DFT results

r²SCAN molecular dynamics run on Ge(100)-(2×1), with one Cl on each dimer atom, one impact of a neutral 25 eV Ar atom, incident along the normal, on a line that passes 0.90 Å from Cl 2.0 Å above the top and 0.65 Å from Ge at the top, slab at 0 K, depths below the host's highest atom, negative above it (remark: one trajectory, not a mean) finished: potential energy change at 37.5 fs = 2.66 eV, potential energy change at 48.2 fs = 2.02 eV, potential energy change at 70.5 fs = 7.28 eV, potential energy change at 116.8 fs = 10.30 eV, potential energy change at 137.2 fs = 10.64 eV, potential energy change at 179.8 fs = 14.02 eV
r²SCAN molecular dynamics run on F- and NH-containing amorphous Si3N4 after atomic rearrangement, one impact of a neutral 5 eV H atom, normal incidence, impact parameter 1.77 Å to H (0.7 Å above the top) and 1.30 Å to N (at the top), slab at 0 K, depths below the host's highest atom, negative above it (remark: one trajectory, not a mean; a learned potential made the glass) finished: potential energy change at 77.5 fs = 0.26 eV
r²SCAN molecular dynamics run on clean Si(100) surface with the p(2×2) buckled-dimer reconstruction, one impact of a neutral 25 eV N atom, normal incidence, impact parameters 1.79 Å to top-layer Si and 0.84 Å to Si at depth 1.4 Å, slab at 0 K, depth measured from the topmost host atom, positive inward (remark: one trajectory, not a mean) finished: potential energy change at 0.5 fs = -0.05 eV, potential energy change at 3.9 fs = -0.15 eV, potential energy change at 7.3 fs = -0.50 eV, potential energy change at 10.6 fs = -1.33 eV, potential energy change at 13.9 fs = -2.98 eV, potential energy change at 17.1 fs = -2.66 eV
r²SCAN molecular dynamics run on surface obtained by adding 8.9 F atoms per nm² to bare Al(110), recoil ejection of AlF from the surface, kick along the outward normal to the group AlF as a whole, which has 4 Al-F and 1 Al-Al bonds to the surface and whose Al lies 1.43 Å below the highest atom, 0.90 nm² cell at 0 K, one trajectory after a recoil of 11.63 eV finished: potential energy change at 7.77 fs = 1.48 eV, potential energy change at 15.92 fs = 3.82 eV, potential energy change at 26.68 fs = 5.10 eV, potential energy change at 37.68 fs = 5.62 eV, potential energy change at 50.56 fs = 5.60 eV, potential energy change at 65.28 fs = 6.41 eV